Calculated properties

compound  symmetry  theory  computed band gap [eV]
Br₆FePo  P-1, no. 2  hybrid DFT (HSE06)  2.76
MnSnSr  P4/nmm, no. 129  hybrid DFT (HSE06)  0.18